Computed values

AlB2N3 (No. 156), at 5 GPa / LDA (VWN) / calculated energy band gap: 3.00 eV
Zr2NbAg (No. 123) / hybrid DFT (HSE06) / calculated energy band gap: 0.00 eV
Hg2Cd3S4Se (No. 160), +3% biaxial strain in the (0001) plane / hybrid DFT (HSE06) / calculated energy band gap: 0.77 eV
LaCo2PtAl2 (No. 66) / DFT (r2SCAN) / calculated energy band gap: 0.00 eV
Zr2W3N5 (P-6m2) / SCAN / calculated energy band gap: 0.00 eV
CaTlSbBr2Cl4 (No. 5), +1.5% uniaxial strain along [001] / DD-r2SCANH / calculated energy band gap: 4.71 eV
21R-SiC, +1.2% uniaxial strain along [1-100] / hybrid DFT (HSE06) / calculated energy band gap: 2.65 eV [measured: unstrained SiC (21R, R3m): band gap 2.86 eV (4.2 K, indirect, exciton gap (exciton binding energy not added))]
CdZn2Te3 (No. 9) / hybrid DFT (HSE06) / calculated energy band gap: 1.96 eV
B3PAsSb (No. 156), -1.6% uniaxial strain along [0001] / TASK / calculated energy band gap: 0.83 eV
Mg2ScCu3 (No. 123) / hybrid DFT (HSE06) / calculated energy band gap: 0.00 eV
LiCuF2 (R-3m) / DFT (LDA) / calculated energy band gap: 1.89 eV
Nb4C3N (No. 123) / DFT-PBEsol / calculated energy band gap: 0.00 eV
LaSrMgIn (No. 216) / DFT (r2SCAN) / calculated energy band gap: 0.00 eV
BTe (No. 160) / GW (G0W0@r2SCAN) / calculated energy band gap: 2.17 eV
Ir2TiGa (No. 225) / DFT (r2SCAN) / calculated energy band gap: 0.00 eV
RbBe2F5 (No. 5), +4.5% shear strain between [001] and [010] / HISS / calculated energy band gap: 10.50 eV
CoInSi (P21/m), +3% biaxial strain in the (010) plane / DFT (LDA) / calculated energy band gap: 0.00 eV
CsFeF6 (No. 166), on the lattice of CsOsF6 / WC / calculated energy band gap: 1.74 eV
As2OS2 (No. 1) / HISS / calculated energy band gap: 2.14 eV
MoCuAl4 (I4/mmm) / DFT (r2SCAN) / calculated energy band gap: 0.00 eV
SrMgAgSn2 (No. 119), -1.5% uniaxial strain along [001] / hybrid DFT (HSE06) / calculated energy band gap: 0.00 eV
YTi3 (No. 63), on the lattice of ScTi3 / DFT-PBEsol / calculated energy band gap: 0.00 eV
TaNb5As2P4 (Imm2) / hybrid DFT (HSE06) / calculated energy band gap: 0.00 eV
Ta2ZrC3 (No. 71) / DFT (r2SCAN) / calculated energy band gap: 0.00 eV